Calculated properties

## monolayer of WS2, one impact of a neutral 5 eV Cl atom, incident along the normal, aimed at a point 0.1 Å from the highest W atom, on a line that passes 1.77 Å from S at the top and 1.80 Å from S at the top, slab at 0 K, at the moment of the greatest force on the projectile
PBEsol on r²SCAN geometries results
remark: not checked against measurements; one trajectory, not a mean
P.E. w.r.t. the resting slab and a non-interacting projectile: 2.66 eV

## O vacancy with added F near the Al₂O₃/4H-SiC(0001) interface, 0.8 Å into the a-Al₂O₃ from interface 1, (0001) Si face of 4H-SiC in contact with Al₂O₃
HISS results
remark: one site in one model; includes a wider rearrangement of the stack; not checked against measurements
ΔE_pass (molecular F₂ reference, E_F at 4H-SiC midgap, negative if exothermic): -5.78 eV
passivation energy E_pass (HF in, 1/2 H₂ out, negative = exothermic) at midgap Fermi level of 4H-SiC: -2.74 eV

## β-Si₃N₄(0001) (NH₂: 6.0 nm⁻², NH: 6.0 nm⁻²), band of the bend of CH bonded to two C and Ru (mixed with the C-C stretch of CH bonded to two C and Ru; the highest in wavenumber of 4 such; one mode per cell) at the reacting site after the step N-H* + Ru(EtCp)(dmpd) → N-Ru(EtCp)* + Hdmpd (dmpd = 2,4-dimethylpentadienyl), supercell cross-section 1.5 nm²
r²SCAN+rVV10 results
remark: the product may have lower forms
portion of the band attributable to the stated motion: 49 %

## c-CH₂CH₂CH₂CH₂CH₂CH/Rh(100)
RPBE//rev-vdW-DF2 results
remark: the same calculation in rev-vdW-DF2 missed its lab check
energy of formation from CH₄(g) and H₂(g): 5.79 eV

## non-crystalline In-Ga oxide of metal composition In:Ga = 2:1, In atom (bonded to 5 O; to 6 O without the defect; 2.37 Å from the defect) at an O vacancy (charge +2; the missing O was bonded to 4 In; nearest metals In at 2.2 Å, In at 2.4 Å, In at 2.6 Å, In at 2.7 Å and In at 3.5 Å)
LAK on r²SCAN geometries results
remark: such values missed their lab check, which had only other elements; a learned potential made the glass
¹¹⁵In quadrupolar coupling constant C_Q: 305 MHz

## Si(110) with a single hydrogen atom chemisorbed on each first-layer silicon atom, etch step (*Si)(*SiH)SiI2 → the surface without it + SiI2(g) (SiI2 leaving; once the site has reacted with 1 HI), supercell cross-section 1.25 nm²
r²SCAN+rVV10 results
remark: its k-points omit Γ, so the gap may be too wide
slab LUMO energy vs. vacuum after reaction, with any gas-phase product removed: -3.47 eV

## bare WC(0001), ending in W, ordered monolayer of the carboxylic acid C19H38O2 (R-COOH → RCOO* + ½ H2, R = octadecyl), 5.47 molecules per nm², 2 per cell
r²SCAN+rVV10 on rev-vdW-DF2 geometries results
remark: not checked against measurements; a carboxylate has bent over, and binds through its carbon too
reaction energy per molecule relative to the uncoated surface and gas-phase molecules (negative = favorable): -3.60 eV

## non-crystalline Ga-Zn oxide of metal composition Ga:Zn = 1:1, O atom (bonded to 3 Ga and 1 Zn at 1.87 to 2.27 Å), pristine, quenched model 4
r²SCAN with semicore states results
remark: such values missed their lab check; a learned potential made the glass
C_Q (e²qQ/h) of ¹⁷O: 3.11 MHz

## cubic scandium sesquioxide, nickel incorporated on the scandium sublattice, site 8a, first coordination shell 6 × O, average site–O distance 2.12 Å
DD-RSH-CAM results
remark: less sure for a partly filled d or f shell; the host's gap may be too wide; this method missed its lab check
(1-/0) CTL above the VBM: 2.02 eV
(1-/0) CTL below the CBM: 5.25 eV

## pristine (111) facet of Au, ordered monolayer of the amine C8H19N (R-NH2 → RNH2*, R = octyl)
r²SCAN+rVV10 on rev-vdW-DF2 geometries results
remark: this kind of calculation missed its lab check; without the herringbone reconstruction; at one density or more, not every molecule is bonded to the surface
most favourable monolayer density in terms of energy per molecule (of 3.92, 4.58 and 5.49): 3.92 molecules/nm²

## (Mg, Ti) co-doped layered hexagonal AlN with 16.7% Mg and 16.7% Ti on the cation sites, layers held flat, +3% biaxial strain relative to the wurtzite phase's (0001) plane, one Al₃₂Mg₈Ti₈N₄₈ SQS cell
HSE06 on r²SCAN+rVV10 geometries results
remark: not checked against measurements
energy difference from the wurtzite film, E − E_film(wurtzite): 71.0 meV per formula unit

## baddeleyite-type hafnium(IV) oxide, complex of tungsten incorporated on the hafnium sublattice and silicon incorporated on the hafnium sublattice, C1-symmetric defect with net charge +1
RPBE at r²SCAN's lattice results
average Si–O bond length over 3 bonds to the defect Si: 1.675 Å

## wurtzite GaN in P63mc, F on N's site next to Sc on Ga's site, charge 0
r²SCAN results
remark: such values missed their lab check
initial-state N 1s core-level binding energy shift relative to the pristine crystal for an atom 2.5 Å from the defect center: -0.46 eV
initial-state N 1s core-level binding energy shift relative to the pristine crystal for an atom 2.8 Å from the defect center: -0.31 eV
initial-state N 1s ΔBE referenced to the defect-free host (1 atom, distance to defect center 2.9 Å, algebraic minimum over 2 nonequivalent sites at that distance): -0.35 eV
initial-state N 1s core-level binding energy shift relative to the pristine crystal for an atom 2.9 Å from the defect center (higher value of 2 inequivalent site types at that distance): 0.06 eV
initial-state N 1s core-level binding energy shift relative to the pristine crystal for an atom 3.0 Å from the defect center: -0.03 eV
initial-state N 1s ΔBE referenced to the defect-free host (1 atom, distance to defect center 3.5 Å, algebraic minimum over 2 nonequivalent sites at that distance): -0.06 eV

## reaction MoHCp2* → MoH(Cp)* + (Cp)* on Mo(111)
harmonic transition-state theory on rev-vdW-DF2 results
remark: this method missed its lab check on barriers
lg(k_rev/s⁻¹) at 300 °C, site-normalised, unit coverages: 4.6

## an antiparallel bilayer of GaSe-type AlSe on SnS2 in AbC AccA stacking, sites lettered from the bottom, anions in capitals, strained to a common lattice
optB86b-vdW results
remark: not checked against measurements
electrostatic potential of the top vacuum region relative to the bottom one: 163.2 mV
interlayer shear mode frequency in the rigid-layer approximation: 17.7 cm⁻¹
interlayer breathing mode of rigid layers: 32.0 cm⁻¹

## amorphous InGaZnO4 of low density (4.75 g/cm³), In atom (neighbours O at 2.10, 2.12, 2.13, 2.16 and 2.18 Å; nearest metal In at 2.91 Å; 6.88 Å from the defect) at interstitial H (charge 0; as a hydroxyl; nearest metals Ga at 2.4 Å, Zn at 2.6 Å, In at 2.7 Å, Ga at 3.2 Å and Zn at 3.2 Å)
r²SCAN results
remark: a learned potential made the glass; it may ionize in a larger cell
s contribution to the local spin moment in the PAW sphere: 0.003 electrons
atomic p spin population (PAW sphere): 0.001 electrons
on-site d spin population (PAW sphere): 0.000 electrons

## Ti₂AlC in P6₃/mmc, chromium diffusion by exchange with a vacancy, occupying the Al lattice site, associated with a missing Al atom
r²SCAN results
remark: not checked against measurements; activation energies built on it missed their lab check
migration barrier within the (001) plane: 0.80 eV
highest transition-state energy among the impurity hops, referenced to the ground-state impurity–vacancy complex: 0.56 eV

## cubic BN (F-43m) with Cd at 6.25% of the B positions and a dopant density of 5.3 × 10²¹ /cm³, periodic neutral impurities, r2SCAN lattice of the undoped host, spin-orbit coupling neglected
HSE06 on r²SCAN geometries results
remark: not checked against measurements; its carriers are neither clearly free nor bound; the valence band edge is ill-defined
calculated band-centre energy of the second-lowest minority-spin gap-state band, referenced to the VBM: 0.84 eV
calculated energy of the bottom of the second-lowest minority-spin in-gap impurity band above the valence-band maximum: 0.65 eV
calculated second-lowest minority-spin in-gap impurity band, top above E_VBM: 1.21 eV
filling fraction of the second-lowest in-gap impurity band in the minority-spin channel: 52 %
localization on Cd of the next-to-lowest minority-spin impurity band in the gap: 21 %
contribution from atoms neighbouring the Cd impurity to the second-lowest-lying minority-spin defect band in the gap: 44 %

## zinc-blende GaAs in F-43m, Mg on Ga's site next to interstitial Li, charge 0, atom: Li with 4 As at 2.48 to 2.51 Å, 1 Mg at 2.89 Å and 5 Ga at 2.89 to 2.92 Å, part of the defect
r²SCAN ΔSCF results
remark: such values missed their lab check, which had only other elements; one k-point can split like atoms by about 0.3 eV
Li 1s core-level shift with respect to Li_Ga in the -2 charge state: 2.70 eV
initial-state component of the Li 1s XPS chemical shift, referenced to lithium substituting for gallium in the -2 charge state: 2.60 eV
final-state screening term in ΔE_B(Li 1s) relative to Li_Ga(q = -2): 0.10 eV

## θ-aluminum(III) oxide in C2/m, complex of silicon incorporated on the aluminum sublattice and hafnium incorporated on the aluminum sublattice, lowest-energy structure taken separately for each charge
r²SCAN results
remark: the supercell may bias an open shell's anisotropy; not checked against measurements
slope of defect formation energy vs. (001) biaxial tensile strain, charge state -1, Fermi level at VBM: -132 meV/%
formation energy change per unit tensile strain under [100] uniaxial stress, q = -1, E_F at the valence band maximum: 20 meV/%

## 4H-carborundum, complex of the fluorine interstitial and a silicon vacancy, lowest-energy structure taken separately for each charge
r²SCAN results
remark: the spin is unsure; not checked against measurements
min eig(P_ij), elastic dipole tensor, q = -1, E_F − E_VBM = 0 (positive for expansion): 7.2 eV
intermediate principal double-force moment of the defect (elastic dipole, positive = expansive), charge -1, Fermi level at the top of the valence band: 9.6 eV
P_max(q = -1, E_F = E_VBM), largest eigenvalue of the elastic dipole tensor (positive = expansion): 13.3 eV

## aqueous cleavage of the Si-C bond of SiF3-CH=CH2 (a cluster model of a low-k film, as made or after a plasma) by F⁻, plus 3 explicit H2O, etchant conc. 1 M, proceeding associatively
B3LYP-D4/C-PCM results
remark: this method missed its lab check
Gibbs free energy increase at 25 °C between the two points that define the ωB97M-V barrier: 122.5 kJ mol⁻¹

## SiH4 adsorbed on Si-terminated tetragonal MoSi2(112) precovered with 9.7 F per nm², 1.24 nm² cell
RPBE//rev-vdW-DF2 results
remark: the same calculation in rev-vdW-DF2 missed its lab check on clean surfaces; the surface itself rearranges; may include a further rebuilding of the surface
adsorption energy E_ads (negative = bound): 0.13 eV
shift in adsorption energy vs. the clean surface (positive if weaker): 0.03 eV

## gaseous Ta(tBu)F4, name: (tert-butyl)tetrafluorotantalum
G0W0@ωB97X-D3(BJ)//ωB97X-D3(BJ) results
remark: not checked against measurements
binding energy of occupied level 7, counted from the highest, with levels of like energy grouped: 14.8 eV
binding energy of occupied level 8, counted from the highest, with levels of like energy grouped: 15.2 eV
binding energy of occupied level 9, counted from the highest, with levels of like energy grouped: 15.6 eV
binding energy of occupied level 10, counted from the highest, with levels of like energy grouped: 15.7 eV
binding energy of occupied level 11, counted from the highest, with levels of like energy grouped: 15.7 eV
binding energy of occupied level 12, counted from the highest, with levels of like energy grouped: 16.2 eV